[hybrid DFT (HSE06)] CaMgAu2 in R-3m, (11-20) surface, 11.6 Å film: electronic density of states near the Fermi level (within about 0.2 eV) = 0.324 states/eV per atom
[SOGGA] Ni3Fe in P4/nmm, (100)-oriented surface, 6.1 Å film: electronic density of states near the Fermi level (within about 0.2 eV) = 1.431 states/eV per atom, spin polarization ratio near the Fermi energy = -75.66 %, maximum local spin moment = 2.891 μ_B
[MS-B86bl] Hf2Zr2C3 in P-1, (001) surface, 5.6 Å film: electronic density of states near the Fermi level (within about 0.2 eV) = 0.755 states/eV per atom
[DFT (PBEsol)] Mo3Ru5 in P-6m2, (11-20)-oriented surface, 4.1 Å film: electronic density of states near the Fermi level (within about 0.2 eV) = 1.206 states/eV per atom
[optB88-vdW] MgLu2Ge2 in P4/mbm, (100)-oriented surface, 10.6 Å film: electronic density of states near the Fermi level (within about 0.2 eV) = 0.408 states/eV per atom
[PBEsol+SOC] YS (yttrium monosulphide), (001) thin film, about 11 Å thick, with Mn for the outermost Y: electronic density of states near the Fermi level (within about 0.2 eV) = 0.414 states/eV per atom, maximum local spin moment = 4.075 μ_B, maximum magnitude of the site-projected orbital moment = 0.014 μ_B
[DFT (PBEsol)] D019 Ti3Sn in P6_3/mmc, (10-11)-oriented surface, 6.9 Å film: electronic density of states near the Fermi level (within about 0.2 eV) = 1.460 states/eV per atom
[HISS] Ti2NbMoC4 in R-3m, (11-20)-oriented surface, 4.6 Å film: electronic density of states near the Fermi level (within about 0.2 eV) = 0.252 states/eV per atom